Simulation summary

formula	space group	case	theory	result	measured
AlCo3Ag3	No. 160	spin-polarized, FM	PBEsol	density of states within about 0.2 eV of the Fermi energy 1.002 states/eV per atom; DOS spin polarization near EF -55.90 %; max. atomic spin moment ms 1.753 μ_B	-
Zr4N5	No. 87	+1.6% (001) biaxial strain	PBEsol	density of states within about 0.2 eV of the Fermi energy 0.205 states/eV per atom; total energy per atom referenced to zero strain 6.285 meV/atom; ⟨σ∥⟩ (tension positive) 4.627 GPa	-
Ni2PtGe4	No. 166	-	LDA	density of states within about 0.2 eV of the Fermi energy 0.347 states/eV per atom	-
TiB	No. 141	-	r2SCAN	density of states within about 0.2 eV of the Fermi energy 0.475 states/eV per atom; GH 202.0 GPa; Young's modulus (Voigt–Reuss–Hill average) 462.3 GPa; C11 475.2 GPa; C12 90.63 GPa; C13 91.82 GPa	TiB (phase not stated): Young's modulus 371 GPa (reinforcing phase in titanium alloy)
La2SnO2	I4/mmm	-	PBEsol	density of states within about 0.2 eV of the Fermi energy 0.463 states/eV per atom; GH 31.24 GPa; Young's modulus (Voigt–Reuss–Hill average) 79.14 GPa; C11 110.4 GPa; C12 42.06 GPa; C13 35.51 GPa	-
D022 InPd3	-	uniaxially strained by +1.5% along [100]	PBEsol	density of states within about 0.2 eV of the Fermi energy 0.419 states/eV per atom; mean carrier speed at the Fermi energy 6.171 10⁵ m/s; total energy per atom referenced to zero strain 1.042 meV/atom; uniaxial normal stress (compression negative) 1.537 GPa	-
Ti2FeSi2	No. 71	-	MS0	density of states within about 0.2 eV of the Fermi energy 0.698 states/eV per atom	-
PdMo	No. 166	-	MS2	density of states within about 0.2 eV of the Fermi energy 1.023 states/eV per atom; mean carrier speed at the Fermi energy 5.464 10⁵ m/s	-
ZnSc2O	R-3m	on the lattice of MgSc2O	r2SCAN+rVV10	density of states within about 0.2 eV of the Fermi energy 0.670 states/eV per atom; mean carrier speed at the Fermi energy 3.372 10⁵ m/s	-
Cu3AuSn6	R-3m	on the lattice of Pd3AuSn6	vdW-DF-C09	density of states within about 0.2 eV of the Fermi energy 0.446 states/eV per atom	-
Ni5Pt2Fe2Mn	No. 99	-3.6% [001] uniaxial strain, lateral dimensions fixed	PBEsol	density of states within about 0.2 eV of the Fermi energy 1.341 states/eV per atom; DOS spin polarization near EF -29.54 %; max. atomic spin moment ms 3.067 μ_B; total energy per atom referenced to zero strain 13.79 meV/atom; uniaxial normal stress (compression negative) -10.15 GPa	-
GaIn2Zn2Ge	No. 1	-	HISS+SOC	density of states within about 0.2 eV of the Fermi energy 0.290 states/eV per atom	-